formula  space group  system  method  result
Mo-Ir compound MoIr  P4/mmm  -  DFT-PBEsol  average DOS within approximately ±0.4 eV of the Fermi level 0.611 states/eV per atom
CaNiAgSi2  F222  -  HISS  average DOS within approximately ±0.4 eV of the Fermi level 0.354 states/eV per atom
Sr-Pd-Al compound SrPdAl<sub>3</sub>  Fmm2  -  HSE03  average DOS within approximately ±0.4 eV of the Fermi level 0.395 states/eV per atom
CsBiN  C2/m  -  TM  average DOS within approximately ±0.4 eV of the Fermi level 0.592 states/eV per atom
Zr10AgAu  C2/m  -  DFT-HSE06  average DOS within approximately ±0.4 eV of the Fermi level 0.957 states/eV per atom
Pt-Cd-In compound Pt<sub>9</sub>CdIn<sub>2</sub>  P-3m1  -  HSEsol+SOC  average DOS within approximately ±0.4 eV of the Fermi level 0.574 states/eV per atom; energy of mixing ΔE<sub>mix</sub> (reference states: Pt<sub>3</sub>In and Pt<sub>3</sub>Cd, both in space group Pm-3m) 2.973 meV atom⁻¹
NbSn<sub>3</sub>S<sub>7</sub>Se  P3m1  -  mTASK  average DOS within approximately ±0.4 eV of the Fermi level 0.174 states/eV per atom
ordered Sn<sub>2</sub>Se<sub>1.5</sub>S<sub>1.5</sub>  P2/m  -  r²SCAN+rVV10  average DOS within approximately ±0.4 eV of the Fermi level 0.361 states/eV per atom; max. Γ phonon freq. (computed cell) 267.5 cm^-1; energy of mixing ΔE<sub>mix</sub> (reference states: Sn<sub>2</sub>Se<sub>3</sub> and Sn<sub>2</sub>S<sub>3</sub>, both in space group R-3m) 7.608 meV atom⁻¹
Ti-Nb-V-Co compound Ti<sub>8</sub>NbVCo<sub>2</sub>  I4/mmm  +3% biaxial strain in the (001) plane  DFT-HSE06  average DOS within approximately ±0.4 eV of the Fermi level 1.120 states/eV per atom
AlB2P3  P3m1  at 5 GPa  DFT (LDA)  average DOS within approximately ±0.4 eV of the Fermi level 0.145 states/eV per atom
titanium gallium carbide Ti<sub>3</sub>GaC  Pm-3m  -  WC  average DOS within approximately ±0.4 eV of the Fermi level 0.658 states/eV per atom
Y-Zn-Cd-In compound Y<sub>3</sub>Zn<sub>2</sub>CdIn<sub>6</sub>  C2/m  -1% uniaxial strain along [010]  DFT-r2SCAN  average DOS within approximately ±0.4 eV of the Fermi level 0.331 states/eV per atom; energy relative to the unstrained structure 0.760 meV atom⁻¹; tension-positive uniaxial stress -1.155 GPa